At the rev-vdW-DF2 level, MoO3-II shows a formation energy from the elements of -2.0 eV atom⁻¹. When MoO3 (Pnma) is measured, the formation enthalpy is -754.3 kJ/mol, or -1.954 eV/atom. According to r²SCAN, YGa (Cmcm) has a density of 5.51 g/cc, a formation energy ΔE_cp relative to the most competing phases of -35 meV/atom, an E_coh per atom of 4.25 eV atom⁻¹ and a D(E_F) of 0.54 per eV per atom.